Task: estimate the DFT-r2SCAN result for a Ga atom (bonded to 4 O at 1.82 to 1.87 Å) (the 3rd highest in coupling of 3 such) in reduced-density amorphous InGaZnO₄ (ρ = 5.24 g cm⁻³) (defect-free, quenched sample 4) (remark: such values missed their lab check; a learned potential made the glass).
Answer: C_Q(⁷¹Ga) 12.9 MHz and ηQ 0.72

Task: estimate the DFT-r2SCAN result for a Ga atom (bonded to 4 O; 2.48 Å from the defect) at interstitial H (charge +1; as a hydroxyl; nearest metals Ga at 2.3 Å, Ga at 2.5 Å, Zn at 2.6 Å, In at 2.7 Å and Zn at 3.2 Å) in a-InGaZnO (In:Ga:Zn = 2:2:1) (remark: such values missed their lab check; a learned potential made the glass).
Answer: C_Q(⁷¹Ga) -20.0 MHz and ηQ 0.59

Task: estimate the DFT-r2SCAN result for a Ga atom (bonded to 5 O; 3.42 Å from the defect) at an O vacancy holding one H (charge -1; as H on metal; the missing O was bonded to 1 In, 1 Ga and 2 Zn; nearest metals Zn at 1.4 Å, Ga at 1.6 Å, Zn at 2.3 Å, In at 2.4 Å and Ga at 3.4 Å) in a-InGaZnO (In:Ga:Zn = 1:3:2) (remark: such values missed their lab check; a learned potential made the glass; it may ionize in a larger cell; metals trap two of the electrons, and in HSE06 such forms are almost never as stable as charge +1).
Answer: C_Q(⁷¹Ga) 9.4 MHz and ηQ 0.79

Task: estimate the r2SCAN with semicore states result for a Ga atom (bonded to 5 O at 1.88 to 2.02 Å) (the lower in coupling of 2 such) in amorphous ternary oxide containing indium and gallium in a mole ratio of 1 to 5 (defect-free, quenched sample 2) (remark: such values missed their lab check; a learned potential made the glass; the sign means little, as η is near 1).
Answer: C_Q(⁷¹Ga) -18.5 MHz

Q: What does LAK on r2SCAN geometries give for a Ga atom (bonded to 4 O; 2.51 Å from the defect) at an O vacancy holding one H (charge +1; as H on metal; the missing O was bonded to 2 Ga and 1 Zn; nearest metals Ga at 1.8 Å, Zn at 2.0 Å, Ga at 2.5 Å, Zn at 3.1 Å and Ga at 3.3 Å) in amorphous ternary oxide containing gallium and zinc in a mole ratio of 2 to 1 (remark: such values missed their lab check; a learned potential made the glass)?
A: The C_Q(⁷¹Ga) is 42.6 MHz.

Task: estimate the LAK on r2SCAN geometries result for a Ga atom (bonded to 4 O at 1.81 to 1.89 Å) in amorphous In-Ga-Zn oxide (In:Ga:Zn = 3:2:1) (defect-free, quenched sample 1) (remark: such values missed their lab check; a learned potential made the glass).
Answer: C_Q(⁷¹Ga) -14.3 MHz

Q: What does DFT-r2SCAN give for a Ga atom (with a share of the trapped electrons; neighbours O at 1.82, 1.88 and 1.91 Å; nearest metal Zn at 2.57 Å; 1.77 Å from the defect) at an O vacancy (charge 0; the missing O was bonded to 2 Ga and 2 Zn; nearest metals Zn at 1.7 Å, Ga at 1.8 Å, Ga at 1.8 Å, Zn at 2.6 Å and Zn at 3.1 Å) in amorphous ternary oxide containing gallium and zinc in a mole ratio of 1 to 1 (remark: such values missed their lab check; a learned potential made the glass)?
A: The C_Q(⁷¹Ga) is -11.6 MHz and the ηQ is 0.52.

Task: estimate the HSE06 on r2SCAN geometries result for a Ga atom (bonded to 4 O; 3.49 Å from the defect) at an O vacancy holding one H (charge +1; as H on metal; the missing O was bonded to 3 Ga; nearest metals Ga at 1.7 Å, Ga at 1.8 Å, Ga at 2.2 Å, Ga at 3.5 Å and Ga at 3.5 Å) in amorphous ternary oxide containing gallium and zinc in a mole ratio of 5 to 1 (remark: such values missed their lab check; a learned potential made the glass).
Answer: C_Q(⁷¹Ga) -15.8 MHz

Q: What does LAK on r2SCAN geometries give for a Ga atom (bonded to 4 O at 1.86 to 1.88 Å) in Ga₂O₃ (amorphous) (defect-free, quenched sample 1) (remark: such values missed their lab check; a learned potential made the glass)?
A: The C_Q(⁷¹Ga) is 18.9 MHz.

Q: What does LAK on r2SCAN geometries give for a Ga atom (bonded to 4 O; 3.58 Å from the defect) at interstitial H (charge -1; as H on metal; nearest metals Ga at 1.5 Å, In at 1.9 Å, In at 3.1 Å, Ga at 3.2 Å and Ga at 3.2 Å) in amorphous ternary oxide containing indium and gallium in a mole ratio of 1 to 1 (remark: such values missed their lab check; a learned potential made the glass; usually not the lowest form at this charge)?
A: The C_Q(⁷¹Ga) is 33.6 MHz.

Task: estimate the LAK on r2SCAN geometries result for a Ga atom (bonded to 4 O; 3.04 Å from the defect) at interstitial H (charge -1; as H on metal; nearest metals Ga at 1.8 Å, In at 2.0 Å, Ga at 2.8 Å, Ga at 3.0 Å and Ga at 3.2 Å) in amorphous In-Ga-Zn oxide (In:Ga:Zn = 2:3:1) (remark: such values missed their lab check; a learned potential made the glass; usually not the lowest form at this charge).
Answer: C_Q(⁷¹Ga) -13.6 MHz

Task: estimate the DFT-r2SCAN result for a Ga atom (bonded to 4 O; 2.50 Å from the defect) at interstitial H (charge +1; as a hydroxyl; nearest metals Zn at 2.4 Å, Ga at 2.4 Å, Ga at 2.5 Å, Ga at 2.5 Å and Zn at 2.6 Å) in amorphous In-Ga-Zn oxide (In:Ga:Zn = 1:3:6) (remark: such values missed their lab check; a learned potential made the glass; includes a lasting rearrangement of the glass).
Answer: C_Q(⁷¹Ga) 22.7 MHz and ηQ 0.41